Calculated properties

When YCo₄Sn₆ (space group I4̄2m, No. 121) is calculated with r²SCAN, the lowest zone-center optical phonon frequency (negative if imaginary) is 61.20 1/cm. When BaMg2S3 (space group Immm) is calculated with MACE-MPA-0 (machine-learned potential), the lowest zone-center optical phonon frequency (negative if imaginary) is 65.84 1/cm. We ran GGA-PBEsol on Ti₂NiAl (space group I4/mmm, No. 139) and found that its lowest zone-center optical phonon frequency (negative if imaginary) is 119.7 1/cm. We ran r²SCAN on Co₃PdNi₆ (space group P2₁/m, No. 11) and found that its lowest zone-center optical phonon frequency (negative if imaginary) is 108.8 1/cm. We ran GGA-PBEsol on Ba₃LaO₄ (space group C2/m, No. 12) and found that its lowest zone-center optical phonon frequency (negative if imaginary) is 76.61 1/cm. When AgCu₉ (space group C2/m, No. 12) is calculated with GGA-PBEsol, the lowest zone-center optical phonon frequency (negative if imaginary) is 81.70 1/cm. We ran PET-OMat-S+D3(BJ) (machine-learned potential) on Cu₂SiTe₃ (space group Fdd2, No. 43) and found that its lowest zone-center optical phonon frequency (negative if imaginary) is 32.21 1/cm. When B₂NP (space group P4̄m2, No. 115) is calculated with BEEF-vdW, the lowest zone-center optical phonon frequency (negative if imaginary) is 261.4 1/cm. When La2PtSi2 (space group C2/m) is calculated with GGA-PBEsol, the lowest zone-center optical phonon frequency (negative if imaginary) is 49.03 1/cm. We ran GGA-PBEsol on PtCuAl3 (space group P3m1) and found that its lowest zone-center optical phonon frequency (negative if imaginary) is 115.9 1/cm. When SrLaZn₂Si₂ (space group P3̄m1, No. 164) is calculated with PET-OMat-S (machine-learned potential), the lowest zone-center optical phonon frequency (negative if imaginary) is 90.82 1/cm. When AuCuSnBi (space group P3m1, No. 156) is calculated with PET-MAD-S 1.6 (machine-learned potential), the lowest zone-center optical phonon frequency (negative if imaginary) is 68.93 1/cm.